orthorhombic Cs₂MnAuSe₄ [Amm2] by r2SCAN+rVV10 -> volume per atom 40.9 Å³/atom
tetragonal Ba₂FeO₄ [I4/mmm] by r2SCAN+U -> compression modulus 102 GPa
TiZn16 [Cmcm] by DFT-r2SCAN -> ε2^inter(3 eV) 21, ε2^inter(5 eV) 3.5
tetragonal HfNi₉Ga₂ [P4/mmm] by DFT-r2SCAN -> calculated band gap 0.00 eV
Ba2In2O5 [I-42m] by DFT-r2SCAN -> VB1–VB2 splitting 0.34 eV
monoclinic CsBiSiS₄ [P2₁/c] by r2SCAN+rVV10 -> 11 component of the elastic stiffness tensor in Voigt notation 42.6 GPa, 12 component of the elastic stiffness tensor in Voigt notation 7.5 GPa, 13 component of the elastic stiffness tensor in Voigt notation 22.8 GPa, 22 component of the elastic stiffness tensor in Voigt notation 35.8 GPa, 23 component of the elastic stiffness tensor in Voigt notation 10.6 GPa, 33 component of the elastic stiffness tensor in Voigt notation 39.5 GPa
tetragonal Ba₂AgZn₃Sn₄ [P4̄m2] by DFT-r2SCAN -> average net Bader charge per Ba atom 1.25 e, average net Bader charge per Ag atom -0.43 e, average net Bader charge per Zn atom -0.11 e, average net Bader charge per Sn atom -0.43 e
K14Ba2O9 [P-3] by DFT-r2SCAN -> m* of holes parallel to the (001) plane 18 m_e, mh* along c 37 m_e
monoclinic Na₃NdSm₂S₆ [C2/m] by DFT-r2SCAN -> formation enthalpy -2.10 eV atom⁻¹
cubic Ba₂Br₃Cl [Pn3̄m] by DFT-HSE06 -> calculated smallest direct gap 5.97 eV, bandgap calculated with spin–orbit coupling (SOC) 5.91 eV
trigonal Sr₂AgAuBi₂ [P3m1] by r2SCAN+rVV10 -> ε2^inter(3 eV) 12, ε2^inter(5 eV) 6.3
BaBiCoO4 [P-1] by r2SCAN+U -> m*h (9° off [101̄]) 10 m_e, m*h (3° off [110]) 39 m_e